Simulation summary

Compound	Symmetry	System	Method	Remark	Result
bare Cu(100)	-	(dimethylamino)trimethylsilane adsorbed, 1.01 nm² cell	r2SCAN+rVV10	-	d_min(N_molecule–Cu_surface) 2.26 Å; largest Si-N bond stretch on adsorption 4 %; net Bader charge of the adsorbed molecule -0.02 e
MgO	Fm-3m	interstitial Fe	DFT-HSE06	a lower state may be missing; this method missed its lab check on levels	PL FWHM (300 K, hole capture, initial charge +1) 0.79 eV